compound	case	theory	remark	⁶⁷Zn NMR quadrupolar coupling parameter C_Q [MHz]
melt-quenched amorphous InGaZnO₄ (quench rate 270 K/ps)	Zn atom (bonded to 4 O; 3.68 Å from the defect) at an O vacancy holding one H (charge -1; as H on metal; the missing O was bonded to 2 In and 2 Ga; nearest metals Ga at 2.1 Å, In at 2.4 Å, Ga at 2.4 Å, In at 2.8 Å and In at 3.2 Å)	HSE06 on r²SCAN geometries	such values missed their lab check; a learned potential made the glass; it may ionize in a larger cell; metals trap two of the electrons, and in HSE06 such forms are almost never as stable as charge +1; includes a lasting rearrangement of the glass	16.6
amorphous In-Ga-Zn oxide (In:Ga:Zn = 1:3:6)	Zn atom (bonded to 4 O; 2.38 Å from the defect) at interstitial H (charge +1; as a hydroxyl; nearest metals Ga at 2.4 Å, Zn at 2.4 Å, Ga at 2.6 Å, In at 2.9 Å and Ga at 3.1 Å)	HSE06 on r²SCAN geometries	such values missed their lab check; a learned potential made the glass	-23.0
amorphous In-Ga-Zn oxide (In:Ga:Zn = 3:1:2)	Zn atom (bonded to 4 O at 1.89 to 2.08 Å), defect-free, quenched sample 2	LAK on r²SCAN geometries	such values missed their lab check; a learned potential made the glass	-23.6
amorphous In-Ga-Zn oxide (In:Ga:Zn = 1:1:4)	Zn atom (bonded to 4 O at 1.95 to 2.07 Å), defect-free, quenched sample 4	r²SCAN with semicore states	such values missed their lab check; a learned potential made the glass; the sign means little, as η is near 1	-16.7